Calculated properties

PBEsol ΔSCF on r²SCAN+rVV10 geometries predicts that an N atom (bonded to 2 C and W, and to Cu of the surface; one of 2 alike) of intact adsorbed W(NtBu)2(NMe2)2 on bare (111)-oriented copper surface (areal coverage of 0.67 per square nanometer) (remark: not checked against measurements) has a core-level N 1s binding-energy shift (relative to N bonded to 2 C and W in gaseous W(NtBu)2(NMe2)2, after adding the adsorbate-free surface's work function) of 0.25 eV.

HSE06 ΔSCF on r²SCAN+rVV10 geometries gives an N atom (in C12H30N4W; bonded to 2 C and W, and to Hf of the surface; N-C 1.47 Å, N-W 2.14 Å, N-surface Hf 2.43 Å) of reacted W(NtBu)2(NMe2)2 (turned into C12H31N4OW (with OH from the slab, on Hf and O)) on hydroxylated monoclinic HfO2(-111) surface (2.3 terminal OH/nm², 2.3 bridging OH/nm²) (areal coverage of 0.57 per square nanometer) (remark: not checked against measurements; other products may be lower) a core-level N 1s binding-energy shift relative to N bonded to 2 C and W in gaseous W(NtBu)2(NMe2)2 of 0.08 eV.

HSE06 ΔSCF on r²SCAN+rVV10 geometries predicts that an N atom (bonded to 2 C and Hf, and to Si of the surface) of intact adsorbed HfCp(NMe2)3 on F-terminated Si(100)-(2×1) (one F per dimer atom) (areal coverage of 0.85 per square nanometer) (remark: not checked against measurements; partly dissociated, with a bond stretched by over 18%; at best metastable, as a reacted form is lower) has a N 1s binding-energy shift relative to gas-phase HfCp(NMe2)3 (N bonded to 2 C and Hf), averaged over 3 atoms of this kind of 2.17 eV.

PBEsol ΔSCF on r²SCAN geometries predicts that Be(Ga)–V(N) in wurtzite gallium nitride in P6_3mc, #186 (charge 0, atom: N with 1 Be at 1.70 Å and 3 Ga at 1.95 to 1.97 Å, 1.7 Å from the defect) (remark: such values missed their lab check) has a N 1s core-level shift (CLS) referenced to the ideal bulk crystal of -0.24 eV.

PBEsol ΔSCF on r²SCAN+rVV10 geometries gives an N atom (in C9H17HfN2O3; bonded to 2 C and Hf; accepting an H bond from O; one of 2 alike) of the adsorbed product of the step O-Hf(C5H5)(NMe2)2* + O3 → O-Hf(C5H5)(NMe2)(NMeCH2-OOOH)* (earlier: HfCp(NMe2)3 binds at O-H and loses NMe2 as HNMe2) on silanol-terminated SiO2 (α-cristobalite, (101) face) with 4.9 single ≡Si–OH sites per nm² (areal coverage of 0.61 per square nanometer) (remark: not checked against measurements; the product may have lower forms) a N 1s binding-energy shift relative to gas-phase HfCp(NMe2)3 (N bonded to 2 C and Hf), averaged over 3 atoms of this kind of 0.75 eV.

PBEsol ΔSCF on HSE06 geometries predicts that an N atom (bonded to 3 Si at 1.75 to 1.95 Å; 2.4 Å from the defect's centre; 3.6 Å into the amorphous Si3N4 from the interface at the N face (000-1) of GaN) at interstitial H (charge +1; 1.9 Å into the amorphous Si3N4 from the interface at the N face (000-1) of GaN) in a stack of Si3N4 on polar GaN surfaces (remark: atoms' shifts narrowly missed their lab check; one small model of the interface; includes this model's interface dipole) has a shift in the nitrogen 1s core-electron binding energy from its mean inside the pristine GaN of 1.17 eV, an initial-state component of the N 1s binding-energy shift, referenced to the average peak position inside the pristine GaN of 0.72 eV and a N 1s final-state shift vs. the average peak position in the interior of the pristine GaN of 0.45 eV.

HSE06 ΔSCF on r²SCAN+rVV10 geometries gives an N atom (bonded to H and 2 C, and to Ge of the surface) of intact adsorbed HNMe2 on bare Ge(100) in the p(2×2) buckled-dimer reconstruction (areal coverage of 0.78 per square nanometer) (remark: not checked against measurements) a N 1s core-level shift with respect to N with H and 2 C neighbors in free HNMe2 of 0.83 eV.

PBEsol ΔSCF on r²SCAN+rVV10 geometries gives an N atom (bonded to 2 H and C, and to Ti of the surface) of intact adsorbed aniline on bare anatase TiO2(101) (coverage 0.86 per nm²) (remark: not checked against measurements) a N 1s binding energy minus that of N bonded to 2 H and C in gas-phase aniline of 0.31 eV.

PBEsol ΔSCF on r²SCAN+rVV10 geometries gives an N atom (in C16H41N4Ta; bonded to C and Ta) of reacted Ta(NtBu)(NEt2)3 (turned into C16H41N4Ta (with H2 from the slab, on O)) on am-Al2O3 with a surface OH concentration of 7.2 per nm² (areal coverage of 0.45 per square nanometer) (remark: not checked against measurements; one small patch, and a learned potential made the glass; the surface is metastable, as it has a lower form; other products may be lower) a core-level N 1s binding-energy shift (relative to N bonded to C and Ta in gaseous Ta(NtBu)(NEt2)3) of -0.04 eV.

PBEsol ΔSCF on r²SCAN+rVV10 geometries predicts that an N atom (in C6H17HfN2O; bonded to 2 C and Hf; one of 2 alike) of the adsorbed product of the step O-Hf(NEtMe)3* + H2O → O-Hf(NEtMe)2(OH)* + HNEtMe (earlier: Hf(NEtMe)4 binds at O-H and loses NEtMe as HNEtMe) on am-Ta2O5 with a surface OH concentration of 4.7 per nm² (areal coverage of 0.79 per square nanometer) (remark: not checked against measurements; one small patch, and a learned potential made the glass; the surface is metastable, as it has a lower form; the product may have lower forms) has a N 1s core-electron binding energy (CEBE) relative to that of N with 2 C and one Hf as bonded neighbors in the free TEMAH molecule of -0.69 eV.

RPBE ΔSCF on r²SCAN+rVV10 geometries predicts that an N atom (in C8H20N2Si; bonded to 2 C and Si) of reacted SiH2(NEt2)2 (split into C8H20N2Si (on Ir) and 2 × H (on Ir)) on bare (111)-oriented iridium surface (areal coverage of 0.63 per square nanometer) (remark: not checked against measurements; other products may be lower) has a core-level N 1s binding-energy shift (relative to N bonded to 2 C and Si in gaseous SiH2(NEt2)2, after adding the adsorbate-free surface's work function) of -0.07 eV.

r²SCAN ΔSCF predicts that Be(Al)–Hf(Al) in 2H-aluminum nitride (charge 0, atom: N with 1 Be at 1.84 Å, 2 Al at 1.87 Å and 1 Hf at 2.00 Å, 1.8 Å from the defect) (remark: such values missed their lab check) has a N 1s core-level shift (CLS) referenced to the ideal bulk crystal of -0.36 eV, an initial-state component of the nitrogen 1s XPS chemical shift, referenced to the defect-free host of -0.14 eV and a ΔEB(N 1s) due to final-state effects (vs. the pristine host) of -0.22 eV.